According to DFT-PBEsol, a Si atom occupying a Ga lattice site (Si_{Ga}) in zinc-blende GaN (F-43m, No. 216) (1 of 16 replaced) (remark: doubtful) has an energy of substitution of 0.0 eV.
At the DFT-PBEsol level, a Pt atom occupying a Ni lattice site (Pt_{Ni}) (site 2 of 3) in Al4 Cu1 Ni3 (P4/mmm, No. 123) (1 of 12 replaced) shows an energy of substitution of -0.6 eV.
According to MACE-MPA-0 (machine-learned potential), a substitutional B dopant (B_{Si}) (site 2 of 4) in Si (P-1, No. 2) (1 of 32 replaced) has an energy of substitution of 1.0 eV.
According to SevenNet-l3i5 (machine-learned potential), an Al atom occupying a Si lattice site (Al_{Si}) in a sheet of C1 O2 Si2 (1 of 8 replaced) has an energy of substitution of -0.9 eV.
At the SevenNet-0 (machine-learned potential) level, a substitutional Pd dopant (Pd_{Cu}) in face-centered cubic Cu (1 of 27 replaced) shows an energy of substitution of -0.3 eV.
At the DFT-r2SCAN level, an Y atom occupying a La lattice site (Y_{La}) (7-fold site) in orthorhombic La₂Ti₂O₇ (Cmc2₁, No. 36) (1 of 8 replaced) (remark: doubtful: it includes the strain energy of another functional's geometry) shows an energy of substitution of -0.2 eV.
At the PET-OMat-S+D3(BJ) (machine-learned potential) level, a Hg atom occupying a La lattice site (Hg_{La}) in Au1 La1 O2 (P6₃/mmc, No. 194) (1 of 8 replaced) shows an energy of substitution of 8.9 eV.
At the DFT-r2SCAN level, an Al atom occupying a Pb lattice site (Al_{Pb}) in Pb1 Si5 (P3m1, No. 156) (1 of 4 replaced) shows an energy of substitution of -1.1 eV.
At the PET-OMat-S (machine-learned potential) level, a Hf atom occupying a Ti lattice site (Hf_{Ti}) in O2 Ti1 (I4/m, No. 87) (1 of 12 replaced) shows an energy of substitution of -1.2 eV.
At the DFT-PBE level, a Bi atom occupying a Sn lattice site (Bi_{Sn}) in Ge3 Si2 Sn1 (I-4m2, No. 119) (1 of 5 replaced) shows an energy of substitution of 0.9 eV.
According to DFT-PBEsol, a Bi atom occupying a Sn lattice site (Bi_{Sn}) (next to 6 Se) in Pb4 S2 Se5 Sn3 (C2, No. 5) (1 of 6 replaced) (remark: doubtful) has an energy of substitution of 0.5 eV.
At the optB88-vdW level, a Ge atom occupying a Si lattice site (Ge_{Si}) (next to 1 Co, 6 Ni and 6 Si) in Co1 Ni3 Si4 (R3, No. 146) (1 of 16 replaced) (remark: doubtful: it includes the strain energy of another functional's geometry) shows an energy of substitution of 0.6 eV.
At the DFT-r2SCAN level, an Al atom occupying a Sn lattice site (Al_{Sn}) (12-fold site) in quasi-skutterudite Ca₃Rh₄Sn₁₃ (1 of 26 replaced) shows an energy of substitution of 0.3 eV.
According to optB86b-vdW, Zr substituting for Ti in Ti6Ir7Al16 (Fm-3m) (1 in 6) (remark: doubtful: it includes the strain energy of another functional's geometry) has an energy of substitution of -0.5 eV.
At the DFT-PBEsol level, a Te atom occupying a Se lattice site (Te_{Se}) in Bi2 Se1 (I4₁/amd, No. 141) (1 of 8 replaced) shows an energy of substitution of 0.2 eV.
According to DFT-PBEsol, In substituting for Ga in wurtzite GaP (P63mc) (1 in 18) has an energy of substitution of 0.6 eV.